tetragonal Sn$_{2}$HgBi$_{2}$ (100) (P4/mbm) (film 12.9 angstroms in thickness) was studied in DFT (PBEsol) (remark: doubtful), where its electron work function equals 4.1 eV.

hexagonal HfPtAl (P$\bar{6}$2c) was studied in TASK, where its near-Fermi-level density of states (DOS, window half-width ≈ 0.4 eV) equals 0.316 states/eV per atom.

The (11-20) surface of CaZnPH (R-3m) (9.9 Å film) was studied in vdW-DF3-opt1 (remark: doubtful: it includes the strain energy of another functional's geometry), where its surface energy σ equals 0.9 J m-2.

monoclinic Hf$_{5}$C$_{4}$N (100) (C2/m) (film 4.7 angstroms in thickness) was studied in HISS, where its calculated band gap E$_{g}$ equals 0.0 eV.